With PBE0, we obtain for tetragonal HfSr₂O₄ in No. 138 a net magnetic moment of 0.00 μB per atom.
With r²SCAN, we obtain for orthorhombic ReCaKO₅ in No. 63 a volume of 15.6 Å³ per atom.
Calculations on monoclinic SnZnCs₂Se₄ in No. 13 with HSE yield a calculated band gap of 2.83 eV.
Calculations on tetragonal YC₂ in No. 139 (compare: mixture) with PBEsol against the same mixture relaxed again yield an energy in PBEsol above the mixture of its competing phases of 72 meV per atom.
With r²SCAN, we obtain for trigonal Nb₆Zr₃NaN₆S₆ in No. 162 a bulk modulus of 79 GPa.
With HSE, we obtain for tetragonal ZnMg₃K₄P₄ in No. 111 a calculated least direct gap of 2.21 eV, a density of 2.38 g/cm³ and an energy above competing phases of 9 meV/atom.
With r²SCAN, we obtain for hexagonal Au₅MgBa₃ in No. 189 a volume of 29.0 Å³ per atom.
Calculations on monoclinic TaLaSr₂O₆(100) surface in No. 14 with the study of adsorption in HSE06+D4 (starting from r²SCAN's structures) yield an adsorption energy of H by HSE06+D4 of 0.67 eV.